Within r²SCAN, Ir substituting for Ru in RuB (P-6m2) (1 in 18) is found to have a substitution energy of 0.03 eV. Within r²SCAN, Ag substituting for Ti in karrooite (MgTi2O5) (Cmcm) (1 in 12) is found to have a net spin moment of the cell of 1 μB and a largest spin moment on one atom of 0.335 μB.